Compound & Space group & System & Method & Remark & A$_{dip}$(⁴⁷Ti) (A∥ = A$_{iso}$ + 2A_dip) [MHz] \\
\hline
rutile titanium dioxide & P4$_{2}$/mnm & V$_\text{O}$ center, charge +1, spin 1/2, about Cs symmetry, nucleus: Ti with 5 O at 1.75 to 1.98 Å, 2.84 Å from the atom with the most spin & PBEsol on HSE06 geometries & hardly checked against measurements for such a metal; the defect's images may have set the spin's place; its structure isn't quite that of the measured centre; the orbital term is left out, and may be large & -1.01 \\